Computed values

gas-phase dissociation AlMe2(NCO) → AlMe(NCO) + CH3 by ωB97M-V//ωB97X-D3(BJ) (remark: not checked against measurements) => BDE(0 K) 3.68 eV
dissociation of gaseous CoO(OH)₂ into CoO(OH) and OH by ωB97M-V//ωB97X-D3(BJ) (remark: not checked against measurements; unsure, as CCSD(T) disagrees; the double hybrid and the other functionals disagree) => BDE(0 K) 2.06 eV
the gas-phase dissociation AlMe(OSiMe3) → AlMe + OSiMe3 by PBE0-D3(BJ)//ωB97X-D3(BJ) (remark: not checked against measurements) => BDE(0 K) 4.19 eV
dissociation of gaseous Fe(NO)₂ into Fe(NO) and NO by ωB97M-V//ωB97X-D3(BJ) (remark: not checked against measurements; spin-contaminated; a ground state's spin is unsure) => BDE(0 K) 2.38 eV
gas-phase dissociation BCl(NEtMe) → BCl + NEtMe by r²SCAN-D4//ωB97X-D3(BJ) (remark: not checked against measurements) => BDE(0 K) 3.83 eV
removal of one iodine atom from an isolated GaH₂I molecule to leave GaH₂ by CCSD(T)//ωB97X-D3(BJ) (remark: not checked against measurements) => BDE(0 K) 3.25 eV
the gas-phase dissociation SiH3(NC4H8) → SiH2(NC4H8) + H, ligand: pyrrolidino by r²SCAN-D4//ωB97X-D3(BJ) (remark: not checked against measurements) => BDE(0 K) 3.55 eV
the gas-phase dissociation AlFCl → AlF + Cl by ωB97M-V//ωB97X-D3(BJ) (remark: not checked against measurements) => BDE(0 K) 2.72 eV
removal of one iodine atom from an isolated OsI₂ molecule to leave OsI by B2GP-PLYP-D3(BJ)//ωB97X-D3(BJ) (remark: not checked against measurements; includes a large, rough spin-orbit shift) => BDE(0 K) 3.08 eV
gas-phase dissociation ZrCl4(SMe2) → ZrCl3(SMe2) + Cl by r²SCAN-D4//ωB97X-D3(BJ) (remark: not checked against measurements) => BDE(0 K) 4.75 eV
gas-phase dissociation ScH(vinyl)2 → ScH(vinyl) + C2H3 by ωB97M-V//ωB97X-D3(BJ) (remark: not checked against measurements) => BDE(0 K) 3.57 eV
the gas-phase dissociation SnMe3(OAc) → SnMe3 + OAc by ωB97M-V//ωB97X-D3(BJ) (remark: not checked against measurements) => BDE(0 K) 4.22 eV
gas-phase dissociation W(NMe2) → W + NMe2 by PBE0-D3(BJ)//ωB97X-D3(BJ) (remark: not checked against measurements; includes a large, rough spin-orbit shift; a ground state's spin is unsure) => BDE(0 K) 3.14 eV
gas-phase dissociation AlH2(tBu) → AlH(tBu) + H by B2GP-PLYP-D3(BJ)//ωB97X-D3(BJ) (remark: not checked against measurements) => BDE(0 K) 3.48 eV
the gas-phase dissociation GeMe3(SiCl3) → GeMe2(SiCl3) + CH3 by ωB97M-V//ωB97X-D3(BJ) (remark: not checked against measurements) => BDE(0 K) 3.34 eV
the gas-phase dissociation BClI2 → BI2 + Cl by ωB97M-V//ωB97X-D3(BJ) (remark: not checked against measurements) => BDE(0 K) 5.05 eV